Simulation summary

Within r²SCAN+rVV10, a surface O atom (bonded to 3 Y, and to Zn of the adsorbate; 0.2 Å below the adsorbate-free surface's top heavy atom) beside the adsorbed product of the step O-H* + ZnEt2 → O-ZnEt* + C2H6 on bixbyite (Ia-3) Y$_{2}$O$_{3}$ with a hydroxylated (111) face carrying bridging OH at an areal density of 3.1 nm⁻² (coverage 0.52 per nm²) (remark: the product may have lower forms) is found to have a shortest bond length O-Y of 2.30 Å, a longest bond length O-Y of 2.59 Å and a bond length O-Zn (to the adsorbate) of 1.91 Å.